Simulation summary

r2SCAN+D3(BJ) run on Cl2 O1 Se1 in P2_1/m finished: shortest distance from Se to its first shell of neighbours = 1.610 Å, longest distance from Se to its first shell of neighbours = 1.610 Å